Computed values

Calculations on a neutral Ta vacancy in Ta4CuGa in I422 (24-atom cell, from the pure elements) with HSE06 hybrid DFT (remark: doubtful: it includes the strain energy of another functional's geometry) yield a defect formation enthalpy ΔH_f of 3.93 eV. Calculations on a neutral vacant Sc site in ScZrRu2 in No. 225 (32-atom host supercell, chemical potentials taken from the elemental phases) with OFR2 (remark: doubtful: it includes the strain energy of another functional's geometry) yield a defect formation enthalpy ΔH_f of 5.17 eV. Calculations on a neutral He interstitial in CrAl7 in Fm-3m (32-atom cell, Al-rich) with HSE06 hybrid DFT (remark: doubtful: it includes the strain energy of another functional's geometry) yield a defect formation enthalpy ΔH_f of 4.47 eV. Calculations on a neutral Ga-on-Sc antisite in Y2ScGaN in P4/mmm (30-atom cell, from the pure elements) with DFT (PBEsol) yield a defect formation enthalpy ΔH_f of 1.78 eV. With rVV10, we obtain for a neutral Se vacancy (site 2 of 7) in HfZr4Se7Te3 in P3m1 (45-atom cell, from the pure elements) a defect formation enthalpy ΔH_f of 3.54 eV. Calculations on a neutral vacant Te site in ordered HfSe1.5Te0.5 in No. 6 (24-atom host supercell, chemical potentials taken from the elemental phases) with MACE-MPA-0 (machine-learned potential) (remark: doubtful: it includes the strain energy of another functional's geometry) yield a defect formation enthalpy ΔH_f of 1.83 eV. With LAK, we obtain for neutral antisite Ga on the Ge sublattice in YGaGe in No. 156 (24-atom host supercell, chemical potentials taken from the elemental phases) (remark: doubtful: it includes the strain energy of another functional's geometry) a defect formation enthalpy ΔH_f of -0.41 eV. With DFT-LDA, we obtain for a neutral vacant Sn site (next to 3 Si and 1 Sn) in ordered Sn0.1875Ge0.0625Si0.75 in No. 8 (32-atom host supercell, chemical potentials taken from the elemental phases) (remark: doubtful: it includes the strain energy of another functional's geometry) a defect formation enthalpy ΔH_f of 0.82 eV. Calculations on a neutral vacant O site (site 3 of 3) in BaSn2O3 in No. 29 (24-atom host supercell, chemical potentials taken from the elemental phases) with DFT-LDA (remark: doubtful: it includes the strain energy of another functional's geometry) yield a defect formation enthalpy ΔH_f of 4.27 eV. Calculations on a neutral S vacancy in Zr5Sn3S in P63/mcm (36-atom cell, from the pure elements) with PET-MAD-S 1.6 (machine-learned potential) yield a defect formation enthalpy ΔH_f of 2.91 eV. With HSE06 hybrid DFT, we obtain for neutral antisite Al on the C sublattice (next to 6 W) in NbWAlC in No. 164 (32-atom host supercell, chemical potentials taken from the elemental phases) (remark: doubtful: it includes the strain energy of another functional's geometry) a defect formation enthalpy ΔH_f of 4.42 eV. Calculations on a neutral vacant Sb site in Bi2SbSe3 in No. 164 (36-atom host supercell, chemical potentials taken from the elemental phases) with PET-MAD-S 1.6+D3(BJ) (machine-learned potential) yield a defect formation enthalpy ΔH_f of 1.80 eV.